Calculated properties

unsupported 6-cation-layer (001) slab cleaved from ferroelectric o-ZrO₂ (Pca21), polar axis along c, uptake of 4 H₂O per face per 27 Å² cell, face polarity as cut; r2SCAN+rVV10 (remark: not checked against measurements; the film left that phase as it relaxed, and what it became depends on the search); excess stress per surface in the direction of the 5.06 Å cell edge (positive values tensile): -5.75 N/m; surface excess stress per side of the slab, at right angles to the 5.06 Å cell axis (negative if compressive): -6.57 N/m; per-face excess shear stress magnitude along the 5.06 Å cell vector: 0.24 N/m